Simulation summary

When interstitial Ni in zinc-blende InP (space group F-43m) (charge +1, 1 unpaired electron) is calculated with DFT (PBEsol) (remark: its small supercell probably lowers the symmetry; from a small supercell, whose images affect the defect strongly; sensitive to a small gap between the defect's levels), the on-site force constant of Ni along the softest direction is 2.3 eV/Å², the intermediate principal value of the onsite force-constant tensor Φii of the nickel atom is 4.2 eV/Å² and the on-site spring constant k_max of nickel in the direction of greatest stiffness is 7.4 eV/Å².